Simulation summary

Formula  Space group  Case  Theory  Zr d-orbital contribution to the VBM of an isolated layer [%]  S s contribution to the monolayer conduction band minimum [%]  S p-projected share of the lowest unoccupied states of the isolated monolayer [%]  Te s contribution to the monolayer conduction band minimum [%]  Te p-projected share of the lowest unoccupied states of the isolated monolayer [%]  Zr s contribution to the monolayer conduction band minimum [%]
ZrTeS  P21/m  orbitals: S Te Zr  r²SCAN+rVV10  7  1  9  1  8  1